Simulation summary

Compound, System, Theory, Remark, "Calculated bandgap shift upon doping, measured between the host-like band edges [eV]"
InGaZnO4 (R3m) with Si on 6.25% of the Ga sites (7.7×10²⁰ cm⁻³), "crystal with Ga and Zn in separate layers, periodic array of neutral dopants, at the undoped r2SCAN lattice, no spin-orbit coupling", TASK on r2SCAN geometries, the same calculation in HSE06 missed its lab check, -0.023
R3m InGaZnO₄ with 11.1% of the Zn atoms replaced by Nb (1.4×10²¹ cm⁻³), "layered Ga/Zn ordering, periodically repeated neutral impurities, r2SCAN lattice of the pure host crystal, spin-orbit coupling not included", LAK on r2SCAN geometries, the same calculation in HSE06 missed its lab check, 0.213
F-43m InAs containing 2.8×10²⁰ cm⁻³ of Sn_In defects (1.56% of In sites), "regular array of uncharged dopant atoms, r2SCAN+rVV10-optimized cell of the undoped host, spin-orbit effects omitted", r²SCAN, the same calculation in HSE06 missed its lab check, -0.032
nitrogen-doped Si₃Ge (P-4m2) with [N_Ge] = 1.5×10²¹ cm⁻³ (12.5% of that sublattice), "ordered alloy, periodic array of neutral dopants, at the undoped r2SCAN lattice, site symmetry m, no spin-orbit coupling", TASK on r2SCAN geometries, "not checked against measurements; another form is close in energy, and other methods may prefer it; other states lie between the host-like edges", 0.034
P6_3mc ZnO with a substitutional In_Zn concentration of 8.8×10²⁰ cm⁻³ (2.08% of Zn sites), "periodic dopants in charge state q = 0, undoped lattice parameters from r2SCAN, w/o SOC", LAK on r2SCAN geometries, the same calculation in HSE06 missed its lab check, -0.092
F-43m InAs with [Ge_As] = 1.1×10²¹ cm⁻³ (6.25% of As sites), "regular array of uncharged dopant atoms, r2SCAN+rVV10-optimized cell of the undoped host, spin-orbit effects omitted", LAK on r2SCAN geometries, the same calculation in HSE06 missed its lab check, -0.061
crystalline Si₃Ge (P-4m2) with 2.5×10²⁰ cm⁻³ of Al impurities at 2.08% Ge-site occupancy, "chemically ordered alloy, periodic neutral impurities, r2SCAN lattice of the undoped host, spin-orbit coupling neglected", TASK on r2SCAN geometries, the same calculation in HSE06 missed its lab check, -0.030
SiGe (F-43m) with In on 3.7% of the Si sites (8.7×10²⁰ cm⁻³), "ordered alloy, periodic array of neutral dopants, at the undoped r2SCAN lattice, no spin-orbit coupling", HSE06 on r2SCAN geometries, this method missed its lab check, -0.238